DFT results

rhombohedral BePb3S2Te2 [R3m] by HSEsol → calculated band gap 0.77 eV